compound; space group; case; method; surface energy σ [J/m²]
Zr₂AsTe; R3m, rhombohedral; (01-12) surface; r²SCAN; 0.82
Mg₄GeN₄; P-1, triclinic; (010) surface; r²SCAN; 1.68
Sr₂ZrPt₇Ge₃; I-4m2, tetragonal; (001) surface; r²SCAN; 1.11
cubic perovskite BaZrO₃; -; (110) surface; r2SCAN+rVV10; 1.56
AgZn2InS4; I-42m; (001) surface; r²SCAN; 0.63
Sc₂InSn₃; I4₁/amd, tetragonal; (001) surface; r²SCAN; 0.74
Ho2CdTe4; Fd-3m; (111) surface; r²SCAN; 0.50
Na₂Pd₂Sb; C2/c, monoclinic; (111) surface; r²SCAN; 0.71